{"compound": "InAlAsBi", "space_group": "Pmm2", "system": "on the lattice of InAlAsSb", "method": "PET-MAD-S 1.6 (machine-learned potential)", "remark": "without LO-TO splitting", "top optical phonon [cm-1]": 327}
{"compound": "HfSSe", "system": "2D sheet, +1% biaxial strain in its plane", "method": "WC", "remark": "doubtful", "ionization energy [eV]": 5.72}
{"compound": "RbSrInP2", "space_group": "P-4m2", "method": "PBE", "mean electron mass [m_e]": 0.21}
{"compound": "orthorhombic NbTa2HfC4", "space_group": "No. 65", "system": "-3% uniaxial strain along [100]", "method": "PBE", "volume [Å³/atom]": 11.3}
{"compound": "monoclinic MnCu2F8", "space_group": "No. 14", "method": "r2SCAN", "net moment [μB/atom]": 0.45}
{"compound": "tetragonal CsO2", "space_group": "I4/mmm", "method": "r2SCAN", "density of states within about 0.2 eV of the Fermi level [states/eV per atom]": 2.310, "mean Fermi velocity [10⁵ m/s]": 0.926}
{"compound": "CdScS2Cl", "space_group": "P2/m", "method": "MACE-MPA-0 (machine-learned potential)", "remark": "without LO-TO splitting", "top optical phonon [cm-1]": 369}
{"compound": "Pt2TiS2Se4", "system": "2D sheet, +1% uniaxial strain along a shortest lattice vector", "method": "r2SCAN", "transverse strain in the plane [%]": -0.247}